Calculated properties

Al4SiGe3P4 in Cm, -2% biaxial strain in the (001) plane | MACE-MPA-0+D3(BJ) (machine-learned potential) | energy relative to the unstrained cell: 8.882 meV/atom | mean in-plane stress, positive in tension: -3.440 GPa
Na₂PbSnCl₆ in R3, #146 | DFT (r2SCAN) | hole mass (harmonic mean over directions): 1.576 m_e
La₄O₄TeS in Cmmm, #65, (100)-plane biaxial strain: +0.8% | DFT (r2SCAN) | calculated band gap: 2.76 eV
ScInN2 in R3m, -1.5% biaxial strain in the (0001) plane, other dimensions held | hybrid DFT (HSE06) | calculated band gap: 2.33 eV
YGaF₆ in R3̄, #148 | HLE17 | mean electron effective mass: 0.79 m_e
HfTi₃C₂As₂ in P3m1, #156 | DFT-PBEsol | lowest optical phonon at the zone centre (negative if imaginary): 102.3 cm⁻¹ | resistivity from phonons at 300 K (in the basal plane): 41.31 μΩ cm | resistivity from phonons at 300 K (along c): 29.35 μΩ cm | electron-phonon coupling constant λ: 0.616 | electrons' mean free path at 300 K: 3.713 nm
Sn2OFBr in Cmme | DFT (r2SCAN) | formation energy: -1.55 eV/atom
Be₄CdTe₅ in I4̄m2, #119 | GFN1-xTB (tight binding) | volume: 23.6 Å³/atom